Computed values

formula & space group & case & theory & E_form [eV atom⁻¹] & measured \\
\hline
monoclinic LiCaC2N & C2/m & treated as non-magnetic & r2SCAN meta-GGA & -0.55 & - \\
triclinic KMgZr2F11 & P1 & - & r2SCAN meta-GGA & -3.89 & - \\
BiGaSe2 & R-3m & - & r²SCAN+rVV10 & -0.35 & - \\
orthorhombic TaI4Br & Pmmn & - & r²SCAN+rVV10 & -0.56 & - \\
orthorhombic TiFe6Zn2Ga4 & Immm & - & r2SCAN meta-GGA & -0.14 & - \\
tetragonal CeTh & P4/nmm & - & r2SCAN meta-GGA & 0.03 & - \\
orthorhombic B2O3 & Fdd2 & - & r2SCAN meta-GGA & -2.49 & B2O3 (phase not stated): formation enthalpy -305.4 kcal/mol (298 K) \\
tetragonal Ti2W5Ru & P4/mmm & - & r2SCAN meta-GGA & -0.24 & - \\